SevenNet-l3i5 (machine-learned potential) predicts that Ti2Co7 (space group Fmmm) has a minimum optical phonon frequency ω<sub>min</sub> at the Γ point (imaginary modes negative) of 83.84 cm⁻¹. DFT-PBEsol gives NbMoAuAl<sub>5</sub> (space group Pmm2, #25) a minimum optical phonon frequency ω<sub>min</sub> at the Γ point (imaginary modes negative) of 92.83 cm⁻¹. MACE-MPA-0 (machine-learned potential) gives ordered K<sub>0.5</sub>Na<sub>0.5</sub>NbO<sub>3</sub> (space group Pmm2, #25) a minimum optical phonon frequency ω<sub>min</sub> at the Γ point (imaginary modes negative) of 47.93 cm⁻¹. DFT-PBEsol predicts that TaW2Al5 (space group P4/mmm) has a minimum optical phonon frequency ω<sub>min</sub> at the Γ point (imaginary modes negative) of 82.68 cm⁻¹, a R at 589 nm of 56.24 %, a real refractive index (589 nm) of 4.025, an extinction coefficient k at 589 nm of 3.397, a real refractive index (193 nm) of 2.063 and an extinction coefficient k at 193 nm of 2.813. SevenNet-0 (machine-learned potential) predicts that NiCu<sub>6</sub>Zn (space group P4/mmm, #123) has a minimum optical phonon frequency ω<sub>min</sub> at the Γ point (imaginary modes negative) of 83.54 cm⁻¹. PET-OMat-S (machine-learned potential) gives Zr<sub>4</sub>NiPdP<sub>2</sub> (space group Pm, #6) a minimum optical phonon frequency ω<sub>min</sub> at the Γ point (imaginary modes negative) of 104.7 cm⁻¹. PET-OMat-S (machine-learned potential) gives La<sub>2</sub>WO<sub>6</sub> (space group C2/m, #12) a minimum optical phonon frequency ω<sub>min</sub> at the Γ point (imaginary modes negative) of 41.28 cm⁻¹. DFT-PBEsol predicts that Mn<sub>2</sub>NiPd (space group P4/nmm, #129) (remark: not the ground state) has a minimum optical phonon frequency ω<sub>min</sub> at the Γ point (imaginary modes negative) of 71.38 cm⁻¹.